Calculated properties

| formula | case | theory | remark | result |
|---|---|---|---|---|
| 4H-SiC(0001):H surface | reaction NH2(g) + H* → NH3(g) (abstraction by a radical) at a surface Si atom, 0.98 nm² cell | HSE06-D3(BJ)//r2SCAN+rVV10 | r2SCAN+rVV10 missed its lab check on barriers | Ea (from the adsorbed state) 0.03 eV; relative energy of the TS (separated reactants = 0) -0.10 eV; Ea,rev (from adsorbed products) 0.96 eV; overall energy barrier including desorption (largest rise from any state to a subsequent one) 0.15 eV |
| α-quartz SiO2(0001) with 9.7 geminal silanols per nm² | etch step (*O)2Si(OH)2 + HCl(g) → (*O)2SiCl(OH) + H2O(g) (HCl replacing OH), 1.44 nm² cell | r2SCAN+rVV10 | this method missed its lab check on barriers; the saddle may be that of another motion | intrinsic activation energy (relative to the adsorbed reactant) 1.01 eV; transition-state energy vs. reactants at infinite separation 0.70 eV; Ea,rev (from the adsorbed products) 0.76 eV |